Calculated properties

compound & symmetry & theory & remark & heat of formation [eV/atom] & measured \\
\hline
1T-HfS2 & - & PBE+D3(BJ) & - & -1.70 & - \\
SiSSe & P1, No. 1 & PBEsol & - & -0.53 & - \\
CdHg4Te5 & I-4m2, No. 119 & SevenNet-l3i5 (machine-learned potential) & - & -0.23 & - \\
PbSO3 & P21/m & PBE+rVV10L & doubtful: it includes the strain energy of another functional's geometry & -1.39 & PbSO3 (phase not stated): formation enthalpy = -669.9 kJ/mol (298 K) \\
Zr4TaC5 & I4/mmm, No. 139 & PBEsol & - & -0.89 & - \\
GaS & P63mc & SevenNet-l3i5+D3(BJ) (machine-learned potential) & - & -0.73 & GaS (P63/mmc): formation enthalpy = -46.4 kcal/mol (298 K, combustion calorimetry) \\
In2Al3As3P2 & Imm2, No. 44 & PBEsol & - & -0.36 & - \\
BaSr3In2Ta2O12 & I4mm, No. 107 & PBE & - & -2.60 & - \\
CaSb2 & P21/m, No. 11 & r2SCAN & - & -0.72 & - \\
ZrGeHf4O12 & I222, No. 23 & MACE-MPA-0 (machine-learned potential) & - & -3.12 & - \\
InGaSSe & R3m, No. 160 & LDA & - & -0.55 & - \\
IrRh2Al3 & C2/m, No. 12 & PBEsol & - & -1.05 & - \\
Cs2LiSbI4Br2 & Pm, No. 6 & r²SCAN+D3(BJ) & doubtful: it includes the strain energy of another functional's geometry & -1.42 & - \\
RuCuBC & Amm2, No. 38 & MACE-MPA-0 (machine-learned potential) & - & 0.40 & - \\
ScBiAl2O6 & R3 & PBEsol & doubtful: it includes the strain energy of another functional's geometry & -2.68 & - \\
GaAlO3 & Cm, No. 8 & PBEsol & - & -2.57 & - \\